With rev-vdW-DF2, we obtain for Br in place of one Ru atom 0.3 Å below the Ru(10-11) surface (Br relaxes off the site) a height h of Br above the top atoms of the bare surface of 1.61 angstrom, a Br off-centering distance of 2.07 angstrom, a nearest Br–Ru separation of 2.53 angstrom, a net charge on bromine (Bader partitioning) of -0.35 e and a maximum host-atom displacement of 0.05 angstrom.
Calculations on a single Br_Si defect in the first atomic layer of Ni/Si-terminated NiSi(010) (shortest axis b, longest axis c, bromine relaxes out of the lattice site) with rev-vdW-DF2 yield a height h of Br above the top atoms of the bare surface of 1.59 angstrom, a Br off-centering distance of 1.82 angstrom, a nearest Br–Ni separation of 2.35 angstrom, a net charge on bromine (Bader partitioning) of -0.40 e and a maximum host-atom displacement of 0.11 angstrom.
With rev-vdW-DF2, we obtain for the CoSi₂(110) slab with one Br atom substituted at the Co site 3.8 Å below its Co/Si-terminated surface a height h of Br above the top atoms of the bare surface of -3.60 angstrom, a Br off-centering distance of 0.19 angstrom, a nearest Br–Si separation of 2.66 angstrom, a net charge on bromine (Bader partitioning) of -0.70 e and a maximum host-atom displacement of 0.61 angstrom.
With rev-vdW-DF2, we obtain for substitutional Br at the Si site 5.4 Å below the Sc-terminated ScSi(010) surface (axes c < a < b) a height h of Br above the top atoms of the bare surface of -4.72 angstrom, a Br off-centering distance of 0.66 angstrom, a nearest Br–Sc separation of 2.50 angstrom, a nearest Br–Si separation of 3.00 angstrom, a net charge on bromine (Bader partitioning) of -0.95 e and a maximum host-atom displacement of 0.40 angstrom.
With rev-vdW-DF2, we obtain for Br_Si in PtSi(011) (Si termination, depth 3.1 Å) (unit cell with b < a < c) a height h of Br above the top atoms of the bare surface of -2.94 angstrom, a Br off-centering distance of 0.28 angstrom, a nearest Br–Pt separation of 2.61 angstrom, a nearest Br–Si separation of 3.12 angstrom, a net charge on bromine (Bader partitioning) of -0.16 e and a maximum host-atom displacement of 0.64 angstrom.
With rev-vdW-DF2, we obtain for Br in place of one Si atom in the top plane of the Si-terminated hexagonal MoSi2(10-11) surface (relaxed Br position: off-site) a height h of Br above the top atoms of the bare surface of 1.17 angstrom, a Br off-centering distance of 2.16 angstrom, a nearest Br–Si separation of 2.42 angstrom, a nearest Br–Mo separation of 2.72 angstrom, a net charge on bromine (Bader partitioning) of -0.53 e and a maximum host-atom displacement of 0.20 angstrom.
Calculations on the CoAl(110) slab with one Br atom substituted at the Al site 4.1 Å below its Al/Co-terminated surface with rev-vdW-DF2 yield a height h of Br above the top atoms of the bare surface of -4.00 angstrom, a Br off-centering distance of 0.12 angstrom, a nearest Br–Co separation of 2.37 angstrom, a nearest Br–Al separation of 2.88 angstrom, a net charge on bromine (Bader partitioning) of -0.41 e and a maximum host-atom displacement of 0.13 angstrom.
Calculations on Br in place of one Si atom 4.6 Å below the Si-terminated NiSi2(111) surface with rev-vdW-DF2 yield a height h of Br above the top atoms of the bare surface of -4.48 angstrom, a Br off-centering distance of 0.13 angstrom, a nearest Br–Ni separation of 2.44 angstrom, a nearest Br–Si separation of 2.84 angstrom, a net charge on bromine (Bader partitioning) of -0.32 e and a maximum host-atom displacement of 0.23 angstrom.